DFT results

With r2SCAN+U, we obtain for F₆VW in R3̄ a magnetization of 0.54 T.
Calculations on Ni₂Rh₄Zn in C2/m with r2SCAN yield a magnetization of 0.47 T and a degree of spin polarisation at the Fermi energy of 2 %.
Calculations on SrLa3In2 in Pmm2 with r2SCAN yield a magnetization of 0.057 T and a degree of spin polarisation at the Fermi energy of 49 %.
With r2SCAN, we obtain for La5Zn2Te in I4/mcm a magnetization of 0.010 T and a degree of spin polarisation at the Fermi energy of -9 %.
Calculations on hafnium in Fmm2 with r2SCAN yield a magnetization of 0.074 T and a degree of spin polarisation at the Fermi energy of 9 %.
Calculations on AgBaMg₂ in R3m with r2SCAN yield a magnetization of 0.026 T and a degree of spin polarisation at the Fermi energy of -12 %.
Calculations on Y6NiPt in Pmc21 with r2SCAN yield a magnetization of 0.072 T and a degree of spin polarisation at the Fermi energy of 12 %.
With r2SCAN, we obtain for FeIn₂Pt₉ in P4/mmm a magnetization of 0.32 T and a degree of spin polarisation at the Fermi energy of 6 %.